Computed values

HfSi2 (space group Cmcm), C49-type, c < a < b, uniaxial tensile stress along [100], other stress components zero by DFT (PBEsol) (remark: the same calculation in r2SCAN missed its lab check; in r2SCAN an instability sets in before the peak) => ideal tensile strength (first peak of the true stress) 22.1 GPa
AlAs (space group F-43m), under a constant hydrostatic tension of 2 GPa, in tension along [111], other stresses relaxed, stress and strain counted from the hydrostatic state by r2SCAN meta-GGA (remark: not checked against measurements) => ideal tensile strength (first peak of the true stress) 12.8 GPa, engineering tensile strain at the peak stress 15 %
Σ3 (22-1)/(001)[1-10] asymmetric tilt grain boundary in fcc Cu, 0 K tensile test along the GB normal without lateral cell relaxation, 450 eV cutoff, 42-site bicrystal with a minimum width of 2.5 Å and a boundary every 13 Å by RPBE (remark: not checked against measurements; usually a few % past an instability) => ideal tensile strength (the highest normal stress) 16.0 GPa
Ru (space group P63/mmc), ordered alloy with S on 1 of 16 Ru sites, neutral Ru15S cell of symmetry Pm, in tension along [0001], other stresses relaxed by DFT (PBEsol) (remark: not checked against measurements; the cell distorts with no load, and only one orientation of that was followed; earlier instabilities weren't tested; the pure host has one before its peak) => ideal tensile strength (first peak of the true stress) 31.2 GPa, engineering tensile strain at the peak stress 9.4 %, change in the ideal tensile strength from the pure host's -34.5 %